Calculated properties

crystal, system, functional, remark, result
"chlorinated monoclinic HfO2(-111), with 2.3 terminal Cl and 6.9 bridging Cl per nm²", "HfCl4 adsorbed, 1.31 nm² cell", transition-state theory on optB88-vdW//r2SCAN+rVV10, not checked against measurements; includes the strain of a crowded layer, Arrhenius activation energy of molecular desorption (250 °C) 0.50 eV; log10 of the rate constant of molecular desorption in s⁻¹ (150 °C) 10.3; log10 of the rate constant of molecular desorption in s⁻¹ (250 °C) 11.5; log10 of the rate constant of molecular desorption in s⁻¹ (350 °C) 12.3; log10 of the rate constant of molecular desorption in s⁻¹ (450 °C) 12.8
amorphous Al2O3 with 7.2 OH per nm², "MoOCl4 adsorbed on a full inhibitor layer of ethanol (bound by EtOH + OH* → C2H5O* + H2O; 5.4 per nm²), less one molecule per cell,, 1.11 nm² cell", transition-state theory on rev-vdW-DF2//r2SCAN+rVV10, not checked against measurements; one patch of a glass that a learned potential made; the slab has a lower form; with estimated vibrations, Arrhenius activation energy of molecular desorption (400 °C) 0.73 eV; log10 of the rate constant of molecular desorption in s⁻¹ (250 °C) 10.4; log10 of the rate constant of molecular desorption in s⁻¹ (400 °C) 12.0; log10 of the rate constant of molecular desorption in s⁻¹ (550 °C) 13.0